DFT results

DFT (PBE) predicts that ordered MgZr0.5Ti0.5O3 [P4mm] has an average electron effective mass of 0.50 m_0.

DFT-LDA gives Co2NiIn [I4/mmm] a net magnetization of 0.75 μB per atom.